First-principles data

SevenNet-0 (machine-learned potential) gives Hf3ZrN (Pm-3m) a K$_{0}$ of 196 GPa.
r2SCAN meta-GGA predicts that MoIr$_{3}$Co$_{2}$ (P$\bar{1}$, No. 2) (remark: doubtful) has a K$_{0}$ of 288 GPa.
MACE-MPA-0 (machine-learned potential) gives La2Zr3Zn2 (R3m) a K$_{0}$ of 56 GPa.
MEAM (force field) predicts that V$_{2}$Pd$_{5}$ (C2/c, No. 15) has a K$_{0}$ of 212 GPa.
r2SCAN meta-GGA gives VMnGa (I4mm, No. 107) a K$_{0}$ of 198 GPa.
r2SCAN meta-GGA gives Hf6InPb (P-6m2) a K$_{0}$ of 115 GPa.
GGA-PBEsol gives Y3Mg2Ga (C2/m) a K$_{0}$ of 52 GPa.
rev-vdW-DF2 gives NiC$_{2}$N$_{2}$SeS (Cm, No. 8) a K$_{0}$ of 27 GPa.
PET-OMAD-S (machine-learned potential) gives BaAu$_{2}$SiSe$_{4}$ (I222, No. 23) a K$_{0}$ of 33 GPa.
SevenNet-0 (machine-learned potential) gives La$_{3}$Ni$_{4}$Si$_{2}$ (C2/m, No. 12) a K$_{0}$ of 65 GPa.
BEEF-vdW gives Ag$_{2}$In$_{4}$AsPTe$_{4}$ (C222, No. 21) a K$_{0}$ of 38 GPa.
GGA-PBEsol predicts that Pd8AgGa2 (C2/m) has a K$_{0}$ of 177 GPa.
r2SCAN meta-GGA gives K2RbAuBr2 (Imm2) a K$_{0}$ of 14 GPa.
MACE-MPA-0 (machine-learned potential) predicts that WPtNi (I4mm, No. 107) has a K$_{0}$ of 243 GPa.
MACE-MPA-0 (machine-learned potential) gives RbNaCuP (P2$_{1}$/m, No. 11) a K$_{0}$ of 18 GPa.
SevenNet-l3i5 (machine-learned potential) gives InGa$_{2}$N$_{2}$As (P3m1, No. 156) a K$_{0}$ of 91 GPa.
PET-OMat-S (machine-learned potential) predicts that PtPd$_{2}$Au (C2/m, No. 12) has a K$_{0}$ of 175 GPa.
PET-OMAD-S (machine-learned potential) predicts that ordered Na$_{0.75}$Li$_{0.25}$HSe (P2, No. 3) has a K$_{0}$ of 13 GPa.
r2SCAN meta-GGA gives Zr$_{2}$Ga (I4/mcm, No. 140) a K$_{0}$ of 112 GPa.
PET-OMat-S (machine-learned potential) gives LiHfZrN3 (C2/m) a K$_{0}$ of 131 GPa.
GGA-PBEsol predicts that CsAsF$_{4}$ (C2, No. 5) has a K$_{0}$ of 14 GPa.
rVV10 gives Mg$_{2}$Al$_{2}$Se$_{3}$Te$_{2}$ (P$\bar{3}$m1, No. 164) a K$_{0}$ of 35 GPa.
GGA-PBEsol gives Pd$_{5}$AuCu$_{4}$ (Amm2, No. 38) a K$_{0}$ of 187 GPa.
r2SCAN meta-GGA predicts that MgSc$_{2}$In (C2/m, No. 12) has a K$_{0}$ of 63 GPa.
PET-OMAD-S (machine-learned potential) gives HfTiMoPd (P4mm) a K$_{0}$ of 154 GPa.
HSE06 hybrid DFT predicts that Mo$_{5}$Al (C2/m, No. 12) has a K$_{0}$ of 245 GPa.
GGA-PBEsol predicts that B$_{5}$P$_{2}$AsBi$_{2}$ (P1, No. 1) has a K$_{0}$ of 125 GPa.
PET-MAD-S 1.6 (machine-learned potential) gives WPd$_{9}$Zn$_{2}$ (P4/mmm, No. 123) a K$_{0}$ of 162 GPa.
GGA-PBEsol predicts that BeO$_{2}$ (Pa$\bar{3}$, No. 205) has a K$_{0}$ of 214 GPa.
MACE-MPA-0 (machine-learned potential) gives CsK$_{3}$Ta$_{3}$BiO$_{12}$ (R$\bar{3}$m, No. 166) a K$_{0}$ of 137 GPa.
GGA-PBEsol predicts that ordered InAs$_{0.25}$P$_{0.25}$Sb$_{0.5}$ (I$\bar{4}$, No. 82) has a K$_{0}$ of 51 GPa.
EAM (force field) gives FeNi$_{5}$ (Pmmm, No. 47) a K$_{0}$ of 219 GPa.